DFT results

According to LDA, Co2AlCu in P4mm has a minimum optical phonon frequency ω_min at the Γ point (imaginary modes negative) of 177.5 1/cm.
At the PBEsol level, Fr4MgP2 in R-3m shows a minimum optical phonon frequency ω_min at the Γ point (imaginary modes negative) of 24.59 1/cm.
At the SevenNet-l3i5 (machine-learned potential) level, Sr2InBiO2Te3 in Cm shows a minimum optical phonon frequency ω_min at the Γ point (imaginary modes negative) of 36.78 1/cm.
At the PBEsol level, ScCrC2 in P4/nmm shows a minimum optical phonon frequency ω_min at the Γ point (imaginary modes negative) of 109.6 1/cm.
At the PBEsol level, IrAuS4 in P2/m shows a minimum optical phonon frequency ω_min at the Γ point (imaginary modes negative) of 73.99 1/cm.
At the PBEsol level, Ba4Au2BiP in Pmmm shows a minimum optical phonon frequency ω_min at the Γ point (imaginary modes negative) of 27.33 1/cm.
At the PET-OMAD-S (machine-learned potential) level, ZnWSe4 in P2/c shows a minimum optical phonon frequency ω_min at the Γ point (imaginary modes negative) of 38.42 1/cm.
According to PBEsol, Mg4ZnS5 in R3m has a minimum optical phonon frequency ω_min at the Γ point (imaginary modes negative) of 46.41 1/cm, an average electronic part of the relative permittivity of 4.481, a n_∞ (orientational average) of 2.117 and a birefringence n_∥ − n_⊥ relative to the optic axis of -0.030.
At the PBEsol level, NaIrS2 in P-3m1 shows a minimum optical phonon frequency ω_min at the Γ point (imaginary modes negative) of 113.9 1/cm.
At the SevenNet-0 (machine-learned potential) level, LiNaBi2Ti4O12 in Amm2 shows a minimum optical phonon frequency ω_min at the Γ point (imaginary modes negative) of -55.46 1/cm.
According to PET-OMat-S (machine-learned potential), PbMg2Se3 in P21/m has a minimum optical phonon frequency ω_min at the Γ point (imaginary modes negative) of 44.60 1/cm.
According to MACE-MPA-0 (machine-learned potential), cubic antiperovskite Ba3SnO (ε_[001] = -3%, uniaxial) has a minimum optical phonon frequency ω_min at the Γ point (imaginary modes negative) of 35.44 1/cm.
According to SevenNet-l3i5 (machine-learned potential), BaLaTi2N5 in P4/mmm has a minimum optical phonon frequency ω_min at the Γ point (imaginary modes negative) of 95.41 1/cm.
According to GFN1-xTB (tight binding), SiGe11 in C222 has a minimum optical phonon frequency ω_min at the Γ point (imaginary modes negative) of 60.79 1/cm.
According to PET-OMat-S (machine-learned potential), Ni2CuAl4 in C2/m has a minimum optical phonon frequency ω_min at the Γ point (imaginary modes negative) of 116.9 1/cm.
According to MACE-MPA-0 (machine-learned potential), GaAl2C in P6_3/mmc has a minimum optical phonon frequency ω_min at the Γ point (imaginary modes negative) of 44.91 1/cm.
According to MACE-MPA-0 (machine-learned potential), V6CSb in R-3 has a minimum optical phonon frequency ω_min at the Γ point (imaginary modes negative) of 101.0 1/cm.
At the SevenNet-l3i5 (machine-learned potential) level, CaSn2O5 in C2/c shows a minimum optical phonon frequency ω_min at the Γ point (imaginary modes negative) of -59.32 1/cm.
According to PET-OMAD-S (machine-learned potential), RbNbP2O8 in C2/m has a minimum optical phonon frequency ω_min at the Γ point (imaginary modes negative) of 38.33 1/cm.
According to PET-OMAD-S (machine-learned potential), W2AlInS8 in Cm has a minimum optical phonon frequency ω_min at the Γ point (imaginary modes negative) of 56.89 1/cm.
At the r2SCAN level, Y3NiIn5 in P-62m shows a minimum optical phonon frequency ω_min at the Γ point (imaginary modes negative) of 80.08 1/cm.
According to MACE-MPA-0 (machine-learned potential), Co2Cu4AgMg in Pmm2 has a minimum optical phonon frequency ω_min at the Γ point (imaginary modes negative) of 55.45 1/cm.
According to SevenNet-0 (machine-learned potential), BaCaTiSe4 in P21/m has a minimum optical phonon frequency ω_min at the Γ point (imaginary modes negative) of -38.44 1/cm.
At the PET-OMAD-S (machine-learned potential) level, Sc4Ag4Te7Se in R3m shows a minimum optical phonon frequency ω_min at the Γ point (imaginary modes negative) of 27.44 1/cm.
At the CHGNet 0.3.0 (machine-learned potential) level, Mg2Cu in Fm-3m shows a minimum optical phonon frequency ω_min at the Γ point (imaginary modes negative) of 136.4 1/cm.
At the PET-MAD-S 1.6 (machine-learned potential) level, Rb2MgZnF6 in Fm-3m shows a minimum optical phonon frequency ω_min at the Γ point (imaginary modes negative) of 116.2 1/cm.
At the HSE06 level, Ca2Ir4InSi3 in P-4m2 shows a minimum optical phonon frequency ω_min at the Γ point (imaginary modes negative) of 58.43 1/cm.
At the PET-OMat-S (machine-learned potential) level, Co3PdTe8 in C2/m shows a minimum optical phonon frequency ω_min at the Γ point (imaginary modes negative) of 53.94 1/cm.
According to PBEsol, TiNi7 in P-6m2 has a minimum optical phonon frequency ω_min at the Γ point (imaginary modes negative) of 136.9 1/cm.
At the PET-OMat-S (machine-learned potential) level, CaNi4In2Sn in R-3m shows a minimum optical phonon frequency ω_min at the Γ point (imaginary modes negative) of 49.41 1/cm.
At the SevenNet-l3i5 (machine-learned potential) level, Cu2CaGeS2Te2 in P1 shows a minimum optical phonon frequency ω_min at the Γ point (imaginary modes negative) of 58.22 1/cm.
According to PET-OMAD-S (machine-learned potential), Sc3Cu2Hg in P4/mmm has a minimum optical phonon frequency ω_min at the Γ point (imaginary modes negative) of 69.13 1/cm.